Calculated properties

[PBEsol ΔSCF on r2SCAN geometries] HfSiO4 (I41/amd), aluminum–vacancy complex (Al_Si–V_O), charge +1, atom: O with 1 Al at 1.71 Å and 2 Hf at 2.03 to 2.27 Å, 1.7 Å from the defect (remark: such values missed their lab check): ΔBE(O 1s) vs. defect-free bulk = -0.84 eV
[r2SCAN on r2SCAN+rVV10 geometries] hydroxylated wurtzite ZnO(0001), with 5.6 bridging OH per nm², C atom (bonded to 3 H and N; C-N 1.47 Å; one of 2 alike) of intact adsorbed HfCp(NMe2)3, coverage 0.92 per nm² (remark: the slab has an unscreened polarization field; partly dissociated, with a bond stretched by over 18%; a bond of the surface opens): ground-state QTAIM charge of C = 0.31 e, final-state Bader charge of C, including the core-hole charge = -0.78 e, Bader electrons gained by the adsorbate upon core-hole creation (overestimates the charge transfer) = 0.15
[binary-encounter-Bethe (BEB) theory on G0W0 levels//ωB97X-D3(BJ)] gaseous CdH, name: cadmium monohydride (remark: not checked against measurements): electron-impact total ionization cross section (TICS) at 50 eV = 5.40 Å², electron-impact total ionization cross section (TICS) at 70 eV = 5.54 Å², electron-impact total ionization cross section (TICS) at 100 eV = 5.37 Å², electron-impact total ionization cross section (TICS) at 200 eV = 4.40 Å², electron-impact total ionization cross section (TICS) at 500 eV = 2.74 Å², electron-impact total ionization cross section (TICS) at 1000 eV = 1.71 Å²
[HISS + transition-state theory with r2SCAN prefactors] interstitial H in amorphous In-Al-Zn oxide (In:Al:Zn = 3:1:2), 154-atom sample no. 2 (remark: a learned potential made the glass; the activation energy is too high, to judge by measurements on In-Ga-Zn oxides): log10 D (cm²/s) at 100 °C, q = +1 = -20.0, log10 D (cm²/s) at 200 °C, q = +1 = -16.0, log10 D (cm²/s) at 300 °C, q = +1 = -13.4, log10 D (cm²/s) at 400 °C, q = +1 = -11.5
[r2SCAN+rVV10] CO adsorbate on an InP(100)-(2×2) slab ending in P dimers that each hold one H atom, undissociated, 0.72 molecules/nm² (remark: at best metastable, as a reacted form is lower in r2SCAN+rVV10; a bond of the surface opens): adsorption-induced deformation energy of the surface = 2.86 eV, deformation energy of the adsorbate = 0.07 eV, interaction energy of the strained adsorbate and surface in the distortion/interaction analysis = -3.17 eV, nonlocal vdW term of the adsorption energy = -0.13 eV, change in zero-point vibrational energy on adsorption = 0.09 eV, harmonic wavenumber of the highest-frequency adsorbate mode = 1990 cm⁻¹
[HSE] A-La2O3, germanium–germanium complex (Ge_La–Ge_La), charge -1, spin 1/2, about C1 symmetry, nucleus: O with 4 La at 2.30 to 2.56 Å, part of the defect, 3.38 Å from the atom with the most spin (remark: this charge is never the stable one): isotropic ¹⁷O HFCC = -0.31 MHz, electron–nuclear dipolar coupling constant T for ¹⁷O (A∥ = A_iso + 2T) = -0.22 MHz, CQ(¹⁷O) = -1.09 MHz, quadrupolar asymmetry parameter ηQ = 0.06, atomic spin population (Voronoi partitioning) = 0.000 electrons
[r²SCAN] amorphous Ga2O3, Ga atom (bonded to 4 O; 3.84 Å from the defect) at an O vacancy with one H 2.5 Å away (charge -1; as H on metal; the missing O was bonded to 3 Ga; the metals nearest to the vacant site are Ga at 1.1 Å, Ga at 1.6 Å, Ga at 2.5 Å, Ga at 3.1 Å and Ga at 3.4 Å) (remark: not checked against measurements; a learned potential made the glass; metals trap two of the electrons; without the cell's charged background, about 0.2 eV higher per unit of positive charge; with the core hole its sign may differ): initial-state Ga 1s core-level shift (CLS) from the mean Ga binding energy in the defect-free film = 0.15 eV, ΔEB(Ga 1s, initial state) with respect to the same site in the defect-free cell = 0.05 eV
[PBEsol on r2SCAN geometries] ZrB2 (P6/mmm), palladium incorporated on the boron sublattice (Pd_B), chemical potentials bounded by the elemental phases or spontaneous vacancy formation, competing compounds not considered (remark: not checked against measurements; may not be converged with the cell's size): Pd impurity formation energy in the Zr-rich limit, referenced to bulk Pd = 2.36 eV, Pd impurity formation energy in the B-rich limit, referenced to bulk Pd = 3.98 eV
[binary-encounter-Bethe (BEB) theory on G0W0 levels//ωB97X-D3(BJ)] gaseous ReCl, name: rhenium monochloride (remark: not checked against measurements; a ground state's spin is unsure): maximum total ionisation cross section by electron impact = 10.5 Å², E(σ_max) for electron-impact ionization = 62 eV
[HSE] O vacancy with added 2 H near the interface of SiO2 on Si(001) (model 3), Si side of interface 1, d = 0.3 Å (remark: one site in one model; not checked against measurements): passivation reaction energy ΔEr (products minus reactants, H2 molecules as the atom reservoir, EF at mid-gap of Si) = -0.42 eV
[HSE] cubic CdTe, lithium at an interstitial site (Li_i): distance between Li and its nearest neighbor Te in the +1 charge state = 2.78 Å
[DD-r2SCAN] alpha-quartz SiO2 (P3221), boron–hafnium complex (B_Si–Hf_Si), most favourable atomic arrangement for each defect charge (remark: not checked against measurements): trace of the relaxation volume tensor for q = -1, EF at the VBM = 8.8 Å3, relaxation volume at charge -1, Fermi level at the bottom of the conduction band = -11.9 Å3, gradient of formation energy against tensile biaxial strain, (001) plane, charge -1, p-type limit (EF at VBM) = -50 meV/%, rate of change of the formation energy with uniaxial-stress tensile strain along [100], q = -1, Fermi energy at the valence band edge, lowest value over orientations = -66 meV/%, maximum strain derivative of the defect formation energy over orientations, uniaxial tension along [100], charge state -1, Fermi level at the VBM = 45 meV/%
[HSE06 ΔSCF on r2SCAN+rVV10 geometries] Si(100)-(2×1) with the dangling bond of every dimer atom saturated by one Cl, surface Si atom (bonded to 3 Si, and to O of the adsorbate; 1.9 Å below the adsorbate-free surface's top heavy atom) beside reacted BuPO3H2 (bonded to the surface, from which Cl came loose), areal coverage of 0.42 per square nanometer (remark: its lab check passed, but had no case like this; other products may be lower): binding energy Eb of the silicon 2p3/2 level with respect to the vacuum level of the surface without adsorbates (calibrated to one measured line) = 106.33 eV, Si 2p3/2 core-level shift with respect to the substrate line = 1.26 eV
[r²SCAN] rutile GeO2, vacancy–hydrogen complex (V_Ge–H_i), charge -3, Cs symmetry, local vibrational mode: the highest of 2, mainly a stretch of O-H: harmonic vibrational frequency = 3371 cm⁻¹, harmonic frequency with the defect's H replaced by D = 2456 cm⁻¹, harmonic vibrational frequency with ¹⁸O substituted for ¹⁶O at an O site 0.99 Å from the defect H atom = 3360 cm⁻¹
[r²SCAN] amorphous phase of In-Ga-Zn-O with 2:1:3 cation stoichiometry, Zn atom (bonded to 5 O; 3.70 Å from the defect) at interstitial H (charge +1; as a hydroxyl; nearest metals Ga at 2.4 Å, In at 2.5 Å, Zn at 2.6 Å, Zn at 2.7 Å and In at 3.2 Å) (remark: not checked against measurements; a learned potential made the glass; includes a lasting rearrangement of the glass; without the cell's charged background, about 0.2 eV higher per unit of positive charge; with the core hole its sign may differ): initial-state Zn 1s core-level shift (CLS) from the mean Zn binding energy in the defect-free film = -0.07 eV, ΔEB(Zn 1s, initial state) with respect to the same site in the defect-free cell = 0.17 eV
[HSE] bilayer of a-Al2O3 on top of a-SiO2, Si atom (bonded to 1 H at 1.48 Å and 3 O at 1.58 to 1.66 Å; bonded to the added H; 0.2 Å into the amorphous Al2O3 from the interface) at an O vacancy with added 2 H (charge 0; 0.8 Å into the amorphous Al2O3 from the interface) in a stack (remark: one small model of the interface): ground-state Si partial charge from intrinsic atomic orbitals = 1.56 e
[GGA-PBEsol] interstitial C at the asymmetric 61.9° grain boundary (1 -5 5)/(-7 -1 1) (Σ17) in fluorite CoSi2, site ranked 1 of 107 from the most stable by a learned potential, 0.99 solute atoms per nm² (remark: not checked against measurements; may depend on the cell's size): impurity segregation energy measured from its most stable position in bulk CoSi2 (negative if trapped) = -0.56 eV
[r2SCAN on r2SCAN+rVV10 geometries] bare monoclinic ZrO2(-111), surface O atom (bonded to 2 Zr, and to W of the adsorbate; 0.2 Å above the adsorbate-free surface's top heavy atom) beside reacted WCl6 (split into Cl5W (on O and Zr) and Cl (on Zr)), coverage 0.75 per nm² (remark: other products may be lower): ground-state QTAIM charge of O = -1.04 e
[LAK on r2SCAN geometries] amorphous oxide of In and Ga in the atomic ratio 3:1, Ga atom (bonded to 5 O; 2.77 Å from the defect) at an O vacancy holding one H (charge -1; as H on metal; the missing O was bonded to 3 In and 1 Ga; nearest metals Ga at 1.7 Å, In at 1.9 Å, In at 2.4 Å, In at 2.5 Å and In at 3.6 Å) (remark: such values missed their lab check; a learned potential made the glass; it may ionize in a larger cell; metals trap two of the electrons, and in HSE06 such forms are almost never as stable as charge +1): ⁷¹Ga C_Q = 6.2 MHz
[HSE] an As vacancy near the interface of HfO2 on In-terminated InAs(001), 1.9 Å into the InAs from interface 1, the upper cation-terminated (001) face of InAs against HfO2, at a site bonded to 4 In, Fermi level at the VBM of InAs, against grey As (remark: one site in one model; not converged with the cell's size; not checked against measurements): ΔHf (q = +1) = 2.02 eV
[PBEsol on rescaled r2SCAN geometries] Mo (Im-3m), cleavage along a (100) plane doped with Nb at Mo sites, Γ_Nb = 2.52 nm⁻² (1 per 4 primitive 2D cells), cell charge q = 0, cleaved between atomic planes spaced by 1.58 Å (remark: not checked against measurements; may be of another magnetic state): relaxed cleavage energy (sum over both faces) = 7.03 J m⁻²
[r2SCAN ΔSCF on r2SCAN+rVV10 geometries] clean anatase TiO2(101), Cl atom (bonded to Cl) of intact adsorbed Cl2, areal coverage of 0.86 per square nanometer (remark: not checked against measurements): initial-state term of ΔEB(Cl 2p3/2) relative to Cl bonded to Cl in gaseous Cl2 = 0.59 eV
[RPBE//rev-vdW-DF2] dissociation of adsorbed HCHO into adsorbed HCO and H on Rh(111) with 1.9 preadsorbed Cp ligands per nm², periodic surface cell of 1.57 square nanometres (remark: not checked against measurements): reaction energy with each species adsorbed separately = -0.46 eV
[r²SCAN] wurtzite GaN (P63mc), As on N's site next to B on Ga's site, charge +2, C1 symmetry, local vibrational mode: the 2nd highest of 8: harmonic vibrational frequency = 896 cm⁻¹, ω_harm (defect B: ¹¹B → ¹⁰B) = 926 cm⁻¹, mode wavenumber in the harmonic approximation (one N 1.55 Å from the defect's B labelled as ¹⁵N rather than ¹⁴N) = 892 cm⁻¹